Computed values

- elementary step *SiH3Br → *SiH3 + *Br on the Si/Ti-terminated (131) facet of TiSi2 (C54 structure, a < b < c): optB88-vdW//rev-vdW-DF2 (remark: not checked against measurements) Δ_rE for separately adsorbed species -1.11 eV
- reaction MoH2(Cp)* → MoH(Cp)* + H* on Si-terminated Mo5Si3(110): r2SCAN+rVV10//rev-vdW-DF2 (remark: this method puts whole depositions too far uphill) Δ_rE for separately adsorbed species -0.36 eV
- reaction AlH(MeCp)* → AlH* + (MeCp)* on Al-terminated D023-ZrAl3(110): RPBE//rev-vdW-DF2 (remark: this method puts whole depositions too far uphill) Δ_rE for separately adsorbed species 0.16 eV
- reaction RhO(MeCp)* → RhO* + (MeCp)* on Rh(100): optB88-vdW//rev-vdW-DF2 (remark: this method puts whole depositions too far uphill; a bond is so stretched that an adsorbate may be little more than its pieces) Δ_rE for separately adsorbed species -0.26 eV
- α-cristobalite SiO2(101) with 4.9 single silanols per nm², reaction O-GaEt2* → O-Ga(CH2CH2)* + C2H6 (hydrogen transfer between ligands; following O-H* + GaEt3 → O-GaEt2* + C2H6; the grafted Ga is bonded to one O and one OH of the surface), 1.63 nm² cell: ωB97M-V//r2SCAN+rVV10 (remark: not checked against measurements) energy change of reaction, final state = separated products 2.46 eV
- CH3OH(ads) → CH3O(ads) + H(ads) on Ir(111) at a CO precoverage of 7.8 nm⁻², supercell area of 1.03 nm²: optB88-vdW//rev-vdW-DF2 (remark: not checked against measurements; the layer rearranges into a higher form than its reference, and a lower one may exist) Δ_rE for separately adsorbed species 0.20 eV
- surface reaction SiH2I2* → SiHI2* + H* over MnP-structured RhSi(011), Si-terminated, axes b < a < c, with a preadsorbed I density of 8.2 per nm², supercell area of 1.58 nm²: RPBE//rev-vdW-DF2 (remark: not checked against measurements; the layer rearranges into a higher form than its reference, and a lower one may exist) Δ_rE for separately adsorbed species 2.53 eV
- amorphous Si3N4 with 4.3 F and 4.3 NH per nm², etch step H(g) → H (on the site's neighbour N), with the surface's Si-N parted (the first reaction of H• near the Si-N back bond of (*N)2SiF2; once the site has reacted with 1 HF), near the site: one N that starts bonded to Si at 1.72, Si at 1.74 and Si at 1.77 Å, 1.16 nm² cell: rev-vdW-DF2//r2SCAN+rVV10 (remark: not checked against measurements; its edge-sharing tetrahedra may be unusually reactive; one patch of a glass that a learned potential made; one site of one small amorphous model; the surface is metastable, as it has a lower form) energy of reaction (infinitely separated reactants to product) -0.39 eV
- the reaction N2H4* → 2 NH2* on Ru(0001) precovered with 9.8 CO per nm², 1.02 nm² cell: r2SCAN+rVV10//rev-vdW-DF2 (remark: not checked against measurements) Δ_rE for separately adsorbed species -1.15 eV
- the reaction Co(PF3)4* → Co(PF3)3* + PF3* on Co/Si-terminated CoSi2(110): optB88-vdW//rev-vdW-DF2 (remark: this method puts whole depositions too far uphill) Δ_rE for separately adsorbed species -2.71 eV
- the reaction SiCl3N(CH3)2* → N(CH3)2* + SiCl3* on Si-terminated ZrSi2(021) (axes c < a < b): r2SCAN+rVV10//rev-vdW-DF2 (remark: not checked against measurements) Δ_rE for separately adsorbed species -1.37 eV
- SiH4* + Br* → SiH3* + HBr* on Mo(321) predosed to 6.3 Br per nm², supercell area of 1.11 nm²: optB88-vdW//rev-vdW-DF2 (remark: not checked against measurements; the layer rearranges into a higher form than its reference, and a lower one may exist; an adsorbed state may be short-lived; it may split as it lands) Δ_rE for separately adsorbed species 0.56 eV
- chlorine-passivated Si0.5Ge0.5(100)-2×1 surface with a single Cl bonded to every dimer atom, etch step (*Si)2SiCl2 + HCl(g) → (*Si)SiCl3 + *SiH (HCl breaking the Si-Si back bond; once the site has reacted with 1 HCl), reacting Si initially bonded to two Cl (2.06, 2.07 Å) and two Si (2.36, 2.38 Å), breaking the 2.38 Å bond, cell area 1.22 nm²: r2SCAN+rVV10 (remark: not checked against measurements; includes the strain of a crowded layer; one random arrangement of the alloy; other bonds change too) energy of reaction (infinitely separated reactants to product) 0.75 eV
- bare (10-10) surface of AlN, etch step *Al + *NH2 + HCl(g) → *Al-Cl + NH3(g) (HCl turning NH2 into NH3; once the site has reacted with 2 HCl), cell area 0.93 nm²: r2SCAN+rVV10 (remark: not checked against measurements) ΔE (separated reactants → separated products) 0.37 eV
- RuF5* → RuF4* + F* on the Al-terminated RuAl(100) surface with 5.6 CH3/nm² preadsorbed, supercell area of 1.07 nm²: RPBE//rev-vdW-DF2 (remark: this method puts whole depositions too far uphill; the layer rearranges into a higher form than its reference, and a lower one may exist) Δ_rE for separately adsorbed species -1.49 eV
- elementary step Al(CH3)F* → Al(CH3)* + F* on RhAl(110) (Al/Rh termination) precovered with 6.9 Al(CH3) nm⁻², supercell area of 1.01 nm²: rev-vdW-DF2 (remark: this method puts whole depositions too far uphill; the layer rearranges into a higher form than its reference, and a lower one may exist; an adsorbed state may be short-lived; the surface itself rearranges) Δ_rE for separately adsorbed species 0.30 eV